r²SCANh gives InGa2BP4 in Pm (remark: doubtful: it includes the strain energy of another functional's geometry) an energy of mixing from Ga3BP4 and In3BP4 in the Pmm2 structure of 25.97 meV/atom.